When gaseous TaCl4(OEt) (name: tetrachloro(ethoxo)tantalum) is calculated with ωB97X-D3(BJ), the largest Cl-Ta-O angle is 117 degrees.

We ran ωB97X-D3(BJ) on gaseous TaCl4(acac) (name: (acetylacetonato)tetrachlorotantalum) and found that its largest Cl-Ta-O angle is 170 degrees and its O-Ta-O angle is 80 degrees.